crystal; symmetry; functional; result
Sc4Bi3Te; Cmmm; r2SCAN+rVV10; "u_rms(Sc) along a at 298 K 0.103 Å; root mean square displacement (RMSD) of Sc along the crystallographic b axis at 298 K 0.104 Å; rms thermal displacement of Sc atoms parallel to c at 298 K 0.103 Å; u_rms(Bi) along a at 298 K 0.090 Å; root mean square displacement (RMSD) of Bi along the crystallographic b axis at 298 K 0.091 Å; rms thermal displacement of Bi atoms parallel to c at 298 K 0.089 Å"
La3BeSbS7; P63; r2SCAN; "rms thermal displacement of S atoms parallel to c at 298 K 0.110 Å; u_rms of S perpendicular to c at 298 K 0.105 Å"
Na2Dy2B2TeO10; P21/c; r2SCAN; "u_rms(B) along a at 298 K 0.070 Å; root mean square displacement (RMSD) of B along the crystallographic b axis at 298 K 0.079 Å; rms thermal displacement of B atoms parallel to c at 298 K 0.080 Å; u_rms(Te) along a at 298 K 0.067 Å; root mean square displacement (RMSD) of Te along the crystallographic b axis at 298 K 0.057 Å; rms thermal displacement of Te atoms parallel to c at 298 K 0.056 Å"
D019 Ni3Sn; -; r2SCAN; "rms thermal displacement of Ni atoms parallel to c at 298 K 0.072 Å; u_rms of Ni perpendicular to c at 298 K 0.077 Å; rms thermal displacement of Sn atoms parallel to c at 298 K 0.069 Å; u_rms of Sn perpendicular to c at 298 K 0.065 Å"